Computed values

[r2SCANh] Ba3ZnO4 (space group Pnma): net magnetic moment = 0.0 μB per atom
[r2SCAN+rVV10] AgGe₂Te₃ (space group C2/m): shear modulus = 14 GPa, Young's modulus = 37 GPa
[r²SCAN] Sr₂Si₅N₈ (100) surface (space group Pmn2₁): surface energy = 2.0 J/m²
[r²SCAN] ScRuGe (space group P-62m): phonon-limited resistivity at 300 K along the best direction in r2SCAN, with any correction for spin-orbit coupling = 28.50 μΩ cm
[Boltzmann equation in r2SCAN+rVV10] AuY₄Te₃ (space group Cmmm): share of the lattice thermal conductivity that is tunnelling between modes at 300 K by the Boltzmann equation in r2SCAN = 3.34 %, mean width of the phonons, as a share of their frequency, at 300 K by the Boltzmann equation in r2SCAN = 0.87 %
[r2SCAN's bands fitted to HSE06's (with spin-orbit coupling)] Be₃ZnTe₄ (space group I4̄2m), temperature: 600, bands: hse06, carriers: electrons, doping: 19: band gap of the bands used, in HSE06 with spin-orbit coupling = 2.41 eV
[r²SCAN] InK₂Sb (001) surface (space group Cmcm) (remark: perhaps lowered by a distortion): surface energy = 0.1 J/m²
[r2SCAN+rVV10] BaCd (space group Pm-3m), (110) surface: work function = 2.6 eV
[r²SCAN] K₂SiAs₂ (space group Ibam): density = 2.87 g/cm³, energy above competing phases = -89 meV/atom, cohesive energy = 3.01 eV/atom
[HSE] HgCd3Se4 (space group P-43m): calculated least direct gap = 1.06 eV, calculated band gap with spin-orbit coupling = 0.93 eV
[r2SCAN+rVV10] SnIn₅Sb₃Te (space group P1) (remark: without scattering by electrons): lattice thermal conductivity along a at 300 K by the Boltzmann equation in r2SCAN = 5.63 W/(m K), lattice thermal conductivity along b at 300 K by the Boltzmann equation in r2SCAN = 5.71 W/(m K), lattice thermal conductivity along c at 300 K by the Boltzmann equation in r2SCAN = 5.64 W/(m K), mean lattice thermal conductivity with one isotope of each element at 300 K by the Boltzmann equation in r2SCAN = 5.72 W/(m K), lattice thermal conductivity in its best direction at 300 K by the Boltzmann equation in r2SCAN = 5.79 W/(m K)
[r²SCAN] Li2Sn2S3 (space group C2/m): volume = 24 Å³ per atom
[an independent-particle absorption spectrum (r2SCAN, shifted to HSE06's gap)] Zn(N3)2 (space group C2): calculated height of the onset of absorption above the band gap = 0.26 eV, birefringence at 589 nm = 0.700, refractive index at 589 nm = 1.90
[r²SCAN] LuTiTaO6 (space group P21/c), (111) surface: surface energy = 1.3 J/m²
[HSE] AlKH₂ (space group Cmcm): calculated least direct gap = 1.77 eV
[r2SCAN+rVV10] ZnMg₂Te₃ (010) surface (space group Cc): ionization potential = 6.0 eV
[r2SCAN+rVV10] K₂SeS₂ (001) surface (space group Cmc2₁): surface energy = 0.3 J/m²
[r2SCAN, from the Fermi surface] SnZrTe (space group P4/nmm): mean plasma frequency = 2.19 eV
[r²SCAN] LuMoO4 (space group P-1): density = 7.42 g/cm³, energy above competing phases = 69 meV/atom, cohesive energy = 6.38 eV/atom
[r2SCAN+rVV10] CaCuAl4 (space group Cmcm): formation energy = -0.3 eV per atom
[r²SCAN] GaMgGdO₄ (space group Pnma): bulk modulus = 176 GPa
[r2SCAN+U] Ga2V3O8 (space group C2/c) (remark: the magnetic order is undecided): net magnetic moment = 0.1 μB per atom
[HSE] triclinic NdBO₃ (remark: 4f levels left out): calculated least direct gap = 6.97 eV, calculated band gap with spin-orbit coupling = 6.78 eV
[r2SCAN+U+rVV10] BaCuCO₃F₂ (space group Pbcm): shear modulus = 40 GPa, Young's modulus = 103 GPa
[r²SCAN] Zr₂Ge (332) surface (space group I4/mcm): surface energy = 2.0 J/m²
[r²SCAN] Mo₂C (space group P3̄1m): width of the hyperbolic range of photon energy = 0.00 eV, chroma C* = 2, lightness L* = 79, redness a* = 0.00, yellowness b* = 2, least plasma energy over polarisations = 4.62 eV
[r²SCAN] ZnY₄S₃ (space group R3̄m): density = 4.86 g/cm³, energy above competing phases = 25 meV/atom, cohesive energy = 5.14 eV/atom, states at Fermi level = 0.50 per eV per atom
[the Boltzmann equation for a metal (on r2SCAN's electron-phonon coupling, with PBEsol's spin-orbit correction)] ordered Hf₀.₇₅Zr₀.₂₅N (space group Pm3̄m), spin-orbit: if heavy: phonon-limited resistivity at 300 K = 15.78 μΩ cm, phonon-limited resistivity at 300 K along the best direction in r2SCAN, with any correction for spin-orbit coupling = 15.78 μΩ cm, ratio of the highest to the lowest resistivity by direction in r2SCAN, with any correction for spin-orbit coupling = 1.00, mean free path of electrons at 300 K in r2SCAN, with any correction for spin-orbit coupling = 4.5 nm, Drude lifetime of the electrons at 300 K in r2SCAN, with any correction for spin-orbit coupling = 3.8 fs, resistivity at 300 K of a square wire 8 nm wide in r2SCAN, with any correction for spin-orbit coupling = 22.0 μΩ cm
[Boltzmann equation in r2SCAN, with B's mass set to 114.8] Cu2InBS4 (space group I-4), temperature: 300, mass of: B, mass: 114.8: share of the lattice thermal conductivity that is tunnelling between modes at 300 K by the Boltzmann equation in r2SCAN, with one element's mass changed = 3.66 %, share of the heat-carrying phonons' scattering that is by four-phonon collisions at 300 K by the Boltzmann equation in r2SCAN, with one element's mass changed = 9.5 %, free path beyond which half of the heat is carried at 300 K by the Boltzmann equation in r2SCAN, with one element's mass changed = 62.3 nm, lattice thermal conductivity along a at 300 K by the Boltzmann equation in r2SCAN, with one element's mass changed = 4.17 W/(m K), lattice thermal conductivity along b at 300 K by the Boltzmann equation in r2SCAN, with one element's mass changed = 4.17 W/(m K), lattice thermal conductivity along c at 300 K by the Boltzmann equation in r2SCAN, with one element's mass changed = 3.98 W/(m K)
[r2SCAN+rVV10] A15 AuZr₃ (111) surface: surface energy = 2.1 J/m²
[Boltzmann equation in the hybrid HSE06] InTiZrN (space group P6₃mc), temperature: 300 (remark: without scattering by electrons; metallic, and in good metals electrons carry most of the heat; the lattice part leaves out scattering by electrons, so may be too high): mean lattice thermal conductivity in HSE06 at 300 K = 17.2 W/(m K), lattice thermal conductivity in its worst direction at 300 K by the Boltzmann equation in HSE06 = 6.58 W/(m K), ratio of the best direction's lattice thermal conductivity to the worst's at 300 K by the Boltzmann equation in HSE06 = 3.42
[TASK] tetragonal ZrOS: calculated excess of the least direct gap over the band gap in TASK = 0.00 eV